Simulation summary

r2SCAN-D4/SMD//B3LYP-D4 with 12 explicit outer waters run on the aqueous equilibrium [Pd(C2H7NO)(H2O)2]²⁺ + C2H7NO ⇌ [Pd(C2H7NO)2]²⁺ + 2 H2O, ligand, in any protonation state: ethanolamine (remark: the same calculation in ωB97M-V/SMD missed its lab check; the method's mean absolute error on like measurements is 2.9 log units) finished: log₁₀ K_bind (25 °C) = 10.4
ωB97M-V/SMD//B3LYP-D4 with no outer waters run on the aqueous equilibrium [Bi(C2H8N2)(H2O)5]³⁺ + C2H8N2 ⇌ [Bi(C2H8N2)2(H2O)4]³⁺ + H2O, ligand, in any protonation state: ethylenediamine (remark: this method missed its lab check; the method's mean absolute error on like measurements is 9.3 log units) finished: log₁₀ K_bind (25 °C) = 9.7, standard Gibbs free energy change for the reaction at 25 °C = -55.1 kJ/mol
DLPNO-CCSD(T)/CBS//B3LYP-D4 plus ωB97M-V/SMD solvation with no outer waters run on aqueous-phase ligand exchange [Sn(C2O4)(H2O)2] + C2O4²⁻ → [Sn(C2O4)2]²⁻ + 2 H2O, ligand, in any protonation state: oxalate (remark: the same calculation in ωB97M-V/SMD missed its lab check; the method's mean absolute error on like measurements is 9.5 log units) finished: log₁₀ K_bind (25 °C) = 13.7
ωB97M-V/SMD//B3LYP-D4 with no outer waters run on the aqueous equilibrium [In(C3H2O4)2(H2O)2]⁻ + C3H2O4²⁻ ⇌ [In(C3H2O4)3]³⁻ + 2 H2O, ligand, in any protonation state: malonate (remark: this method missed its lab check; the method's mean absolute error on like measurements is 9.3 log units; a structure keeps a stray imaginary mode) finished: log₁₀ K_bind (25 °C) = 11.9, standard Gibbs free energy change for the reaction at 25 °C = -67.8 kJ/mol
r2SCAN-D4/SMD//B3LYP-D4 with no outer waters run on reaction [Ga(C3H4N2)2(H2O)4]³⁺ + C3H4N2 ⇌ [Ga(C3H4N2)3(H2O)3]³⁺ + H2O in aqueous solution, ligand, in any protonation state: imidazole (remark: the same calculation in ωB97M-V/SMD missed its lab check; the method's mean absolute error on like measurements is 10.1 log units) finished: log₁₀ K_bind (25 °C) = 5.9
LC-ωPBE-D3(BJ)/SMD//B3LYP-D4 with no outer waters run on reaction [Rh(NH3)3(H2O)3]³⁺ + NH3 ⇌ [Rh(NH3)4(H2O)2]³⁺ + H2O in aqueous solution (remark: the same calculation in ωB97M-V/SMD missed its lab check; the method's mean absolute error on like measurements is 10.4 log units) finished: log₁₀ K_bind (25 °C) = 12.1
r2SCAN-D4/SMD//B3LYP-D4 with no outer waters run on the aqueous equilibrium [Pd(H2O)4]²⁺ + C10H12N2O8⁴⁻ ⇌ [Pd(C10H12N2O8)]²⁻ + 4 H2O, ligand, in any protonation state: ethylenediaminetetraacetate (remark: the same calculation in ωB97M-V/SMD missed its lab check; the method's mean absolute error on like measurements is 10.1 log units) finished: log₁₀ K_bind (25 °C) = 59.0
ωB97M-V/C-PCM//B3LYP-D4 with no outer waters run on aqueous-phase conversion of [Ce(H2O)8]³⁺ to [Ce(C7H4O3)(H2O)6]⁺ by uptake of C7H4O3²⁻ and loss of 2 H2O, ligand, in any protonation state: salicylate (remark: the same calculation in ωB97M-V/SMD missed its lab check) finished: log₁₀ K_bind (25 °C) = 32.9
ωB97M-V/SMD//B3LYP-D4 with 12 explicit outer waters run on aqueous equilibrium [Hg(C2H3O2)(H2O)3]⁺ + C2H3O2⁻ + H2O ⇌ [Hg(C2H3O2)2(H2O)4], ligand, in any protonation state: acetate (remark: this method missed its lab check; the method's mean absolute error on like measurements is 2.5 log units; a structure keeps a stray imaginary mode) finished: log₁₀ K_bind (25 °C) = 3.6, standard Gibbs free energy change for the reaction at 25 °C = -20.7 kJ/mol
ωB97M-V/C-PCM//B3LYP-D4 with no outer waters run on the aqueous equilibrium [Mo(H2O)6]³⁺ + C3H2O4²⁻ ⇌ [Mo(C3H2O4)(H2O)4]⁺ + 2 H2O, ligand, in any protonation state: malonate (remark: the same calculation in ωB97M-V/SMD missed its lab check) finished: log₁₀ K_bind (25 °C) = 36.6
ωB97M-V/SMD//B3LYP-D4 with 12 explicit outer waters run on reaction [Cd(H2O)7]²⁺ + C10H12N2O8⁴⁻ = [Cd(C10H12N2O8)(H2O)]²⁻ + 6 H2O in water, ligand, in any protonation state: ethylenediaminetetraacetate (remark: this method missed its lab check; the method's mean absolute error on like measurements is 2.5 log units) finished: log₁₀ K_bind (25 °C) = 28.3, standard Gibbs free energy change for the reaction at 25 °C = -161.3 kJ/mol
ωB97M-V/C-PCM//B3LYP-D4 with no outer waters run on aqueous-phase complex formation equilibrium [Ti(H2O)6]³⁺ + C2H4NO2⁻ ⇄ [Ti(C2H5NO2)(OH)(H2O)4]²⁺ + H2O, ligand, in any protonation state: glycinate (remark: the same calculation in ωB97M-V/SMD missed its lab check) finished: log₁₀ K_bind (25 °C) = 34.2
ωB97M-V/SMD//B3LYP-D4 with 12 explicit outer waters run on C6H12NO4⁻ binding to [Fe(H2O)6]³⁺ in water to give [Fe(C6H12NO4)(H2O)2]²⁺ with release of 4 H2O, ligand, in any protonation state: bicinate (remark: this method missed its lab check; the method's mean absolute error on like measurements is 2.5 log units) finished: log₁₀ K_bind (25 °C) = 11.8, standard Gibbs free energy change for the reaction at 25 °C = -67.2 kJ/mol
ωB97M-V/C-PCM//B3LYP-D4 with no outer waters run on [Co(H2O)6]²⁺ + C4H5NO4²⁻ = [Co(C4H5NO4)(H2O)3] + 3 H2O (aqueous), ligand, in any protonation state: L-aspartate (remark: the same calculation in ωB97M-V/SMD missed its lab check) finished: log₁₀ K_bind (25 °C) = 27.5
ωB97M-V/SMD//B3LYP-D4 with 12 explicit outer waters run on the aqueous equilibrium [Co(C2O4)(H2O)4]⁺ + C2O4²⁻ ⇌ [Co(C2O4)2(H2O)2]⁻ + 2 H2O, ligand, in any protonation state: oxalate (remark: this method missed its lab check; the method's mean absolute error on like measurements is 2.5 log units) finished: log₁₀ K_bind (25 °C) = 11.6, standard Gibbs free energy change for the reaction at 25 °C = -66.0 kJ/mol
r2SCAN-D4/SMD//B3LYP-D4 with no outer waters run on aqueous equilibrium [Ag(C2H3O2)(H2O)2] + C2H3O2⁻ ⇌ [Ag(C2H3O2)2]⁻ + 2 H2O, ligand, in any protonation state: acetate (remark: the same calculation in ωB97M-V/SMD missed its lab check; the method's mean absolute error on like measurements is 10.1 log units) finished: log₁₀ K_bind (25 °C) = 6.5